When neutral interstitial Te in ordered PdTe1.5Se0.5 in #4 (24-atom cell, from the pure elements) is calculated with vdW-DF3-opt2 (remark: doubtful: it includes the strain energy of another functional's geometry), the energy of formation is 2.68 eV.

We ran r²SCAN-L on a sheet of ordered In0.25Ga0.75Se in #10 (1 layer) (remark: doubtful) and found that its ionization potential (IP) is 5.95 eV.